{"formula": "monoclinic Ag4As2BaSb2Sr3", "sg": "Cm", "xc": "PBEsol", "energy of formation [eV per atom]": -0.77}
{"formula": "monoclinic Ba2HO6Os", "sg": "Cm", "case": "neutral O vacancy (site 4 of 5), 30-site supercell", "xc": "HSEsol", "remark": "not the ground state", "calculated gap between filled and empty levels [eV]": 1.186, "net spin moment of the cell [μB]": 5, "largest spin moment on one atom [μB]": 1.232}
{"formula": "tetragonal Pb3Se3SnTe", "sg": "P4mm", "case": "(110) surface, slab thickness = 15.7 Å", "xc": "WC", "calculated smallest direct gap [eV]": 0.282}
{"formula": "monoclinic Cd2HgSe3", "sg": "Cm", "case": "neutral interstitial Se, 30-atom supercell, referenced to the pure elements", "xc": "PBEsol", "remark": "doubtful: it relaxed to a cell whose proportions differ from the given one's by over 8%", "defect formation energy [eV]": 1.37}
{"formula": "tetragonal Al2CeZn2", "sg": "I4/mmm", "case": "Ag-on-Zn substitution, 1-in-10 replacement", "xc": "PBEsol", "substitution energy [eV]": 0.25}
{"formula": "monoclinic BaITe", "sg": "C2/m", "case": "Se-on-I substitution, 1-in-10 replacement", "xc": "HSE12", "remark": "doubtful: the cells may be in different spin or electronic states, so their differences needn't come from the stated change", "calculated widest gap near the Fermi level [eV]": 1.416}
{"formula": "monoclinic AgCu8In3", "sg": "Cm", "case": "neutral Cu vacancy (site 2 of 4), 36-atom supercell, referenced to the pure elements", "xc": "MS0", "remark": "doubtful: it includes the strain energy of another functional's geometry", "defect formation energy [eV]": 0.96}
{"formula": "rhombohedral AcCsS2", "sg": "R3m", "case": "(11-20) surface, slab thickness = 4.4 Å", "xc": "HSE06", "surface energy [J/m²]": 0.45}
{"formula": "tetragonal AgAuPtZn", "sg": "P4mm", "case": "Fe-on-Pt substitution, 1-in-8 replacement", "xc": "HSE06", "density of states within about 0.4 eV of the Fermi level [states/eV per atom]": 0.246, "spin polarisation near the Fermi level [%]": -6.48, "net spin moment of the cell [μB]": 3.539, "largest spin moment on one atom [μB]": 3.525}
{"formula": "tetragonal BiGaGe2", "sg": "I-42d", "case": "(110) surface, slab thickness = 6.4 Å", "xc": "HSE06", "remark": "doubtful", "work function [eV]": 4.59}
{"formula": "tetragonal Hf4MgZn5", "sg": "P4/mmm", "case": "(110) surface, slab thickness = 6.9 Å", "xc": "HSE06", "remark": "doubtful: it includes the strain energy of another functional's geometry", "surface energy [J/m²]": 1.59}
{"formula": "tetragonal AgCuZn2", "sg": "I-4m2", "case": "neutral Ag on the Zn site (site 1 of 2), 36-site supercell", "xc": "PBEsol", "density of states within about 0.4 eV of the Fermi level [states/eV per atom]": 0.242}